Compound & System & Theory & Remark & Lower limit of log10 of the uptake rate on oxidized W over that on SiO$_2$ at 150 °C & Upper limit of lg(R_W,ox/R_SiO$_2$) at T = 150 °C \\
\hline
a-WO$_3$ vs. a-SiO$_2$ substrate pair (the former modeling W native oxide with 4.1 OH/nm², the latter with 4.1 OH/nm²) & initial uptake of bis(acetylacetonato)dicarbonylruthenium with no inhibitor, precursor supplied at 10 Pa & transition-state theory on optB88-vdW//r²SCAN+rVV10 (no better than guessing on published processes) & r2SCAN+rVV10 missed its lab check on sticking probabilities; first steps on ideal surfaces, not a film's selectivity; one patch of a glass that a learned potential made; the limits are for a further step that takes 1 s or no time; the slab has a lower form; this approach missed its lab check on selectivity; uptake on SiO2 is rough; uptake on oxidised W may be too high & -2.1 & 7.6 \\